Calculated properties

Ta6BaCs2O3Br15 [P-31c] / r2SCAN+rVV10 / Ta local moment 0.04 μB
Sc4AuC2Bi [P-6m2] / DFT-r2SCAN / Au local moment 0.04 μB